Simulation summary

LAK on r²SCAN geometries predicts that an O atom (bonded to 2 Ga; 2.86 Å from the defect) at an O vacancy holding one H (charge +1; as H on metal; the missing O was bonded to 1 In, 1 Ga and 1 Zn; nearest metals Zn at 1.8 Å, In at 2.0 Å, Ga at 2.8 Å, Zn at 3.0 Å and Zn at 3.3 Å) in a-InGaZnO<sub>4</sub> (low density, 5.24 g/cc) (remark: such values missed their lab check; a learned potential made the glass; the structure isn't a minimum in HSE06) has an electric quadrupole coupling constant C_Q of the O-17 nucleus of 4.65 MHz.